DFT results

Crystal & Space group & Theory & Bulk modulus [GPa] & experiment \\
\hline
trigonal RbTa(PO$_{4}$)$_{2}$ & #147 & r2SCAN & 21 & - \\
trigonal Sc$_{2}$HfFe$_{5}$Co & #164 & r2SCAN & 134 & - \\
zinc-blende InAs & F-43m & r2SCAN+rVV10 & 60 & bulk modulus = 58 GPa (300 K) \\
monoclinic Ni$_{19}$FeO$_{20}$ & #12 & r2SCAN+U & 210 & - \\
orthorhombic BSe & #36 & r2SCAN+D4 & 44 & - \\
Y3SiO5N & Cmc21 & r2SCAN & 149 & - \\
LiPtIn2 & Fm-3m & r2SCAN+rVV10 & 107 & - \\
KNi3SbO6 & C2/m & r2SCAN+U & 112 & - \\
hexagonal V$_{4}$Ga$_{2}$C$_{3}$ & #194 & r2SCAN & 205 & - \\
K3MoO5 & P4/nmm & r2SCAN+U & 31 & - \\
tetragonal Yb$_{6}$Nb$_{34}$C$_{39}$ & #87 & r2SCAN & 272 & - \\
tetragonal NaTl & #123 & r2SCAN & 21 & - \\
monoclinic ScInAl$_{2}$O$_{6}$ & #11 & r2SCAN & 166 & - \\
orthorhombic NbFeSi$_{2}$ & #55 & r2SCAN & 179 & - \\
rhombohedral Sc$_{15}$Hf$_{7}$Al$_{13}$C$_{28}$ & #146 & r2SCAN & 172 & - \\
monoclinic Cd$_{31}$CmPTe$_{23}$S$_{8}$ & #8 & r2SCAN+rVV10 & 45 & - \\
Zr6GeTa2O18 & C2/c & r2SCAN & 170 & - \\
BaInF₅ & P2₁/c, #14 & r2SCAN & 47 & - \\
rhombohedral TlZn$_{2}$RhSe$_{4}$ & #166 & r2SCAN & 64 & - \\
monoclinic MgAl$_{2}$GeP$_{4}$ & #7 & r2SCAN & 80 & - \\
trigonal ScZr$_{3}$C$_{3}$Cl$_{2}$ & #156 & r2SCAN & 64 & - \\
tetragonal Mg$_{30}$CdFeO$_{32}$ & #123 & r2SCAN+U & 166 & - \\
Ti8Mo3N12 & C2/m & r2SCAN & 276 & - \\
tetragonal YScSb & #129 & r2SCAN & 73 & - \\